Within RPBE, half-Heusler MgPtSb (remark: not checked against measurements) is found to have a resistivity–mean free path product, constant-λ approximation of 12.3 ×10⁻¹⁶ Ω m².